Calculated properties

Task: estimate the DFT-PBEsol result for zinc-blende AlP.
Answer: highest phonon frequency at q = 0 for the cell used in the calculation 434.1 cm-1

Q: What does vdW-DF-C09 give for half-Heusler ScAuSn (remark: doubtful: it includes the strain energy of another functional's geometry)?
A: The formation energy per atom is -0.75 eV atom⁻¹.